First-principles data

| Crystal | Space group | Functional | Formation enthalpy [eV/atom] |
|---|---|---|---|
| Mg3AsN | R-3c | r²SCAN | -0.89 |